Calculated properties

compound	case	functional	remark	result
La-substituted InGaZnO$_{4}$ (R3m, 25% of the Zn sublattice, 3.1×10²¹ cm⁻³)	crystal with Ga and Zn in separate layers, periodic array of neutral dopants, at the undoped r2SCAN lattice, no spin-orbit coupling	LAK on r2SCAN geometries	not checked against measurements; the valence band edge is ill-defined	doping-induced shift of the lowest VBM-derived level -1.062 eV; spectral weight (SW) of the lowest of the levels split from the top of the valence band 8 %; energy shift upon doping of the second-lowest component of the split valence band maximum -0.908 eV; SW of the 2nd-lowest VBM sublevel 16 %; shift on doping of the third-lowest level into which the valence band edge splits -0.524 eV; spectral weight of the third-lowest level into which the valence band edge splits 41 %
In-doped 3C-SiC (F-43m) with 6.25% of the C sites substituted (3.0×10²¹ cm⁻³)	periodic array of neutral dopants, at the undoped r2SCAN lattice, no spin-orbit coupling	TASK on r2SCAN geometries	not checked against measurements; the valence band edge is ill-defined	doping-induced shift of the lowest VBM-derived level -0.574 eV; spectral weight (SW) of the lowest of the levels split from the top of the valence band 67 %; energy shift upon doping of the second-lowest component of the split valence band maximum 2.070 eV; SW of the 2nd-lowest VBM sublevel 24 %
Si3Ge (P-4m2) with In on 2.08% of the Si sites (7.5×10²⁰ cm⁻³)	ordered alloy, periodic array of neutral dopants, site beside 2 Si and 2 Ge, at the undoped r2SCAN lattice, site symmetry mm2, no spin-orbit coupling	TASK on r2SCAN geometries	not checked against measurements; another form is close in energy, and other methods may prefer it	doping-induced shift of the lowest VBM-derived level 0.142 eV; spectral weight (SW) of the lowest of the levels split from the top of the valence band 46 %; energy shift upon doping of the second-lowest component of the split valence band maximum 0.190 eV; SW of the 2nd-lowest VBM sublevel 44 %
GaN:Se (P63mc, [Se] = 2.7×10²¹ cm⁻³, 6.25% of N sites)	periodic array of neutral dopants, at the undoped r2SCAN lattice, no spin-orbit coupling	TASK on r2SCAN geometries	not checked against measurements; its carriers are neither clearly free nor bound	doping-induced shift of the lowest VBM-derived level -0.371 eV; spectral weight (SW) of the lowest of the levels split from the top of the valence band 34 %; energy shift upon doping of the second-lowest component of the split valence band maximum 0.254 eV; SW of the 2nd-lowest VBM sublevel 60 %
2H-WSe$_{2}$ (space group P63/mmc) with N replacing 1.56% of the Se atoms (5.0×10²⁰ cm⁻³)	bulk layered crystal, periodic array of neutral dopants, at the undoped r2SCAN+rVV10 lattice, no spin-orbit coupling	r2SCAN on r2SCAN+rVV10 geometries	not checked against measurements; its carriers are neither clearly free nor bound; the valence band edge is ill-defined	minority-spin VB edge shift (doped − undoped), lowest split level -0.451 eV; spectral weight of the lowest-lying minority-spin level derived from the valence-band edge 25 %; dopant-induced shift ΔE of the second-lowest sublevel of the minority-spin valence-band edge 0.223 eV; spectral weight of the next-to-lowest minority-spin level formed by the splitting of the top of the valence band 72 %
P42/mnm SnO$_{2}$ with [P_Sn] = 1.1×10²¹ cm⁻³ (4.17% of Sn sites)	periodic array of neutral dopants, at the undoped r2SCAN lattice, no spin-orbit coupling	TASK on r2SCAN geometries	not checked against measurements	doping-induced shift of the lowest VBM-derived level -0.297 eV; spectral weight (SW) of the lowest of the levels split from the top of the valence band 11 %; energy shift upon doping of the second-lowest component of the split valence band maximum 0.122 eV; SW of the 2nd-lowest VBM sublevel 84 %
Bi-doped 3C-SiC (F-43m) with 3.7% of the C sites substituted (1.8×10²¹ cm⁻³)	periodic array of neutral dopants, at the undoped r2SCAN lattice, no spin-orbit coupling	TASK on r2SCAN geometries	not checked against measurements; the valence band edge is ill-defined	doping-induced shift of the lowest VBM-derived level -0.327 eV; spectral weight (SW) of the lowest of the levels split from the top of the valence band 66 %; energy shift upon doping of the second-lowest component of the split valence band maximum 1.065 eV; SW of the 2nd-lowest VBM sublevel 28 %
4H-SiC (space group P6₃mc) in which Ge replaces 2.78% of the C atoms (1.3×10²¹ cm⁻³)	periodic array of neutral dopants, site beside 4 Si (quasi-cubic), at the undoped r2SCAN lattice, site symmetry 3m, no spin-orbit coupling	TASK on r2SCAN geometries	not checked against measurements; another form is close in energy, and other methods may prefer it; the valence band edge is ill-defined	doping-induced shift of the lowest VBM-derived level -0.243 eV; spectral weight (SW) of the lowest of the levels split from the top of the valence band 64 %; energy shift upon doping of the second-lowest component of the split valence band maximum 0.730 eV; SW of the 2nd-lowest VBM sublevel 32 %